## CH3C(O)C(CH)CH2 adsorbed on Ru(10-11)
rev-vdW-DF2 results
remark: this method missed its lab check
formation energy (against CH4(g), H2O(g) and H2(g)): 3.28 eV

## NiSi [Pnma], Mg on Ni's site, rich limits set by the pure elements or spontaneous vacancies, ignoring other compounds
optB86b-vdW on r²SCAN geometries results
remark: not checked against measurements
solution energy (Ni-rich, Mg from bulk Mg): 2.64 eV
solution energy (Si-rich, Mg from bulk Mg): 1.66 eV

## the gas-phase dissociation MgHEt⁻ → MgEt + H⁻
ωB97M-V//ωB97X-D3(BJ) results
remark: not checked against measurements; the ion is at best metastable
dissociation energy at 0 K: 2.24 eV

## pristine GaN(10-10), Cl atom (in Cl2MoO2; bonded to Mo) of reacted MoO2Cl2 (split into ClMoO2 (on Ga and N) and Cl (on Ga)), coverage = 1.01/nm2
r²SCAN on r²SCAN+rVV10 geometries results
remark: other products may be lower
Bader charge of Cl (ground state): -0.47 e